Crystal, Symmetry, System, Functional, Heat of formation [eV atom⁻¹], experiment
strontium palladium oxide SrPdO3, No. 61, -, r²SCAN+rVV10, -1.69, -
lutetium yttrium silver oxide Lu11Y11Ag2O36, No. 1, -, r2SCAN, -3.47, -
intermetallic TaW3, No. 63, -, r2SCAN, -0.09, -
cesium zirconium aluminum antimonide Cs2Zr11Al3Sb2, No. 139, -, r2SCAN, -0.37, -
Al2Mg2LiPTe4, No. 5, -, r2SCAN, -0.85, -
lanthanum selenide La7Se10, No. 82, -, r2SCAN, -2.33, -
silver platinum selenide AgPt2Se3, No. 164, -, r²SCAN+rVV10, -0.36, -
copper niobium tungsten oxide CuNbWO6, No. 146, -, r²SCAN+U, -2.19, -
tantalum palladium sulfide Ta3Pd2S6, No. 194, -, r2SCAN, -0.95, -
KHf2N3, P-3m1, -, r2SCAN, -1.63, -
Ba7LaTa15TcO48, P3, -, r2SCAN, -3.21, -
GaIn3GeTe4, No. 205, -, r²SCAN+rVV10, -0.31, -
sodium lithium lead chloride NaLi6Pb8Cl24, No. 5, -, HSEsol, -1.41, -
CuGeAsTe, No. 10, -, r²SCAN+rVV10, 0.00, -
MgRb2SiTe2Se2, No. 42, -, r²SCAN+rVV10, -1.04, -
manganese arsenide Mn5As4, No. 36, -, r2SCAN, -0.42, -
Ba3Ge4S, No. 62, -, HSEsol, -1.02, -
Hg4Be3SnTe8, P-4, -, r²SCAN+rVV10, -0.18, -
Cd2OF2, Ibca, -, r²SCAN+rVV10, -1.99, -
Y2KAsTe2, No. 164, -, r²SCAN+rVV10, -1.69, -
potassium thallium uranium oxide KTl7U2O10, No. 8, -, r2SCAN, -1.85, -
Bi2SCl4, No. 46, -, r²SCAN+D4, -0.97, -
intermetallic BeZn2, No. 123, -, r2SCAN, 0.09, -
thallium cerium selenide TlCeSe2, No. 166, -, r2SCAN, -1.62, -
ThB2O5, No. 122, -, HSE06, -3.02, -
copper cadmium zinc telluride CuCdZnTe3, No. 164, -, r²SCAN+rVV10, -0.27, -
Zr9Be8PbSi8Bi, P3m1, -, r2SCAN, -0.71, -
LiOH·H2O, No. 46, -, r²SCAN+D4, -1.36, "LiOH(H2O) (C2/m): formation enthalpy -188.77 kcal/mol, or -1.3643 eV/atom (single crystal, 298 K)"
Cd3TeSeS, No. 156, -, r²SCAN+rVV10, -0.64, -
intermetallic ThAu2InAl, No. 62, no spin, r2SCAN, -0.65, -
MoSb2O8, No. 4, -, r²SCANh, -1.59, -
HfTiN2, P63/mmc, -, r2SCAN, -1.88, -